First-principles data

crystal; system; theory; remark; result
CHCHCHCHC adsorbed on the N/Ti termination of TiN(100); -; optB88-vdW//rev-vdW-DF2; the same calculation in rev-vdW-DF2 missed its lab check; reaction energy of formation from gaseous CH4 and gaseous H2 7.51 eV
clean Ru(0001); "surface Ru atom (bonded to H and 9 Ru; level with the adsorbate-free surface's top heavy atom; one of 2 alike) beside reacted SiHMe3 (split into C3H9Si (on Ru) and H (on Ru)), areal coverage of 0.99 per square nanometer"; RPBE ΔSCF on r2SCAN+rVV10 geometries; "its lab check passed, but had no case like this; other products may be lower"; "Ru 3d5/2 core-electron binding energy (CEBE) from E_F on a scale anchored to one measured line 279.70 eV; E_B(Ru 3d5/2) − E_B(substrate Ru 3d5/2) -0.30 eV"